At the rev-vdW-DF2 level, the saddle point for Cl diffusing into the Si-terminated tetragonal MoSi2(112) surface (1.2 Cl atoms/nm², between its most stable site on the surface and that up to 2.15 Å deep) (remark: rough, as the saddle is mainly a motion of other atoms; the saddle leads to a state with a displaced host atom) shows a vibrational frequency of Cl in the fixed host (lower of two modes across the path) of 248 cm⁻¹ and a vibrational frequency of Cl in the fixed host (higher of two modes across the path) of 320 cm⁻¹.
At the rev-vdW-DF2 level, subsurface chlorine occupying an interstitial position in Si-terminated NbSi2(10-12) (1.0 Cl atoms/nm², most stable site 2.15 to 4.3 Å deep) (remark: metastable, as a structure with a displaced host atom lies over 1 eV lower) shows a vibrational frequency of Cl in the fixed host (lowest of three modes) of 199 cm⁻¹, a vibrational frequency of Cl in the fixed host (middle of three modes) of 298 cm⁻¹ and a vibrational frequency of Cl in the fixed host (highest of three modes) of 450 cm⁻¹.